Simulation summary

LDA run on PbSiN2 (P3m1, #156), biaxially strained by +0.5% in the (0001) plane finished: calculated minimum direct energy gap = 1.172 eV
LDA run on spinel CuCo2O4 finished: calculated band gap = 0.00 eV; vs observed: optical gap 1.38 eV (spinel, powder, direct transition, 32 nm crystallites, diffuse reflectance)